DFT results

Crystal & Method & Remark & E_segr vs the same defect in bulk TaN (<0 = bound) [eV] \\
\hline
diffusion of the Ta vacancy along the (11-21) twin boundary in WC-type TaN & DFT-PBEsol & not checked against measurements & -1.03 \\